{"compound": "Ti4SiC2", "space_group": "Cmcm, No. 63", "system": "neutral Ti vacancy defect (VTi), 4c site (0, 0.42, 0.25), under Ti-rich conditions", "method": "DFT-r2SCAN", "defect formation enthalpy ΔH_f [eV]": 3.77}
{"compound": "Sn3GeTe4", "space_group": "P4/mmm", "system": "(001) surface, ending in half a plane of SnTe over SnTe and GeTe", "method": "r²SCAN+rVV10", "directionally averaged tensile surface stress [N/m]": 0.6}